Computed values

Q: What does PBE give for the (110) surface plane of Heusler FeRu2Si (8.3 Å film)?
A: The net magnetization is 0.86 μB per atom.